Calculated properties

Q: What does rev-vdW-DF2 give for a bilayer of α-In2Se3-type In2Te3 (fourfold side down) midway between AbBcA BcCaB and AbBcA CaAbC stacking (stacking order: bottom → top, anions: uppercase) (remark: not checked against measurements; rough, as the gap is nearly or fully closed; a layer's own planes slip at some shifts, so it may keep its form only by symmetry; sensitive to the choice of valence shells)?
A: The energy relative to the AbBcA BcCaB stacking is 41.07 meV per unit cell and the vdW gap d_vdW (atomic plane to atomic plane) is 3.292 Å.

Q: What does LDA give for a bilayer of α-In2Se3-type Al2Te3 (fourfold side down) in AbBcA AbBcA stacking (stacking order: bottom → top, anions: uppercase) (remark: not checked against measurements; rough, as the gap is nearly or fully closed)?
A: The energy relative to the AbBcA BcCaB stacking is 87.56 meV per unit cell, the vdW gap d_vdW (atomic plane to atomic plane) is 4.150 Å and the electrostatic potential difference (vacuum above minus vacuum below) is -2055.3 mV.

Q: What does rev-vdW-DF2 give for a bilayer of α-In2Se3-type Ga2Te3 (fourfold side down) in AbBcA AbBcA stacking (sites lettered from the bottom, anions in capitals) (remark: not checked against measurements; rough, as the gap is nearly or fully closed; a layer's own planes slip at some shifts, so it may keep its form only by symmetry; sensitive to the choice of valence shells)?
A: The energy relative to the AbBcA BcCaB stacking is 121.40 meV per unit cell and the vdW gap d_vdW (atomic plane to atomic plane) is 4.122 Å.